DFT results

Q: What does r2SCAN+U give for monoclinic nickel pyrovanadate in P2₁/c, No. 14?
A: The separation of the two highest valence bands in the VBM spin channel is 0.00 eV.